First-principles data

Mg-Cu-Al compound Mg14CuAl (P-6m2), Cu_i[0], 48 atoms per supercell, pure elements as reference by PBEsol → formation energy 0.2 eV
Na2HOBr (P21/m), V_H[0], 30 atoms per supercell, pure elements as reference by r2SCAN+D4 → formation energy 2.9 eV
ordered Ta0.5Nb0.5C (R3m), V_Nb[0], 28 atoms per supercell, pure elements as reference by SCAN (remark: doubtful: it includes the strain energy of another functional's geometry) → formation energy 6.0 eV
strontium iron tin oxide (Sr3Fe2SnO9) (P-3), V_Sr[0] (site 2 of 2), 45 atoms per supercell, pure elements as reference by vdW-DF-cx (remark: doubtful: it includes the strain energy of another functional's geometry) → formation energy 8.1 eV
Sr-Ag-Zn compound SrAg6Zn6 (C2/m), V_Zn[0] (site 1 of 3), 26 atoms per supercell, pure elements as reference by PET-OMAD-S (machine-learned potential) → formation energy 1.0 eV
La-Pd-Zn-In compound La2Pd4Zn3In (P-4m2), V_La[0], 30 atoms per supercell, pure elements as reference by r2SCAN → formation energy 3.7 eV
Ta6Nb2CN3 (P2/m), neutral N vacancy (site 1 of 3), 24-atom cell, from the pure elements by PBEsol → formation energy 3.3 eV
Si3CGe2 (Cm), V_Si[0] (site 1 of 3), 36 atoms per supercell, pure elements as reference by r2SCAN → formation energy 3.6 eV
tantalum tin selenide (Ta2Sn3Se10) (P-1), V_Ta[0], 30 atoms per supercell, pure elements as reference by GAM (remark: doubtful: it includes the strain energy of another functional's geometry) → formation energy 2.1 eV
body-centered tetragonal NbO2 (I41/a), V_O[0] (site 4 of 4), O-rich limit, 48-atom supercell by HSE06 (remark: doubtful: it includes the strain energy of another functional's geometry) → formation energy 6.1 eV
Zr-Pd-Zn compound ZrPd4Zn5 (P4/mmm), V_Zr[0], 40 atoms per supercell, pure elements as reference by TM (remark: doubtful: it includes the strain energy of another functional's geometry) → formation energy 2.7 eV
barium hafnium iron oxide (Ba3HfFe2O9) (P-3m1), V_Ba[0] (site 2 of 2), 30 atoms per supercell, pure elements as reference by r2SCAN → formation energy 8.8 eV